[r2SCAN] Co substituting for Si at the coincidence interface of B20 CoSi(001) with TiN(001), antisite at the most stable site, one per 0.77 nm², 4:9 coincidence cell, 0° rotation, TiN strained by -2.4% and -2.4% (remark: an idealized interface, with no sites tried inside the TiN; the host has moments that may be an artifact; the interface was relaxed in a higher electronic state): Voronoi volume of the Co antisite atom = 12.1 Å³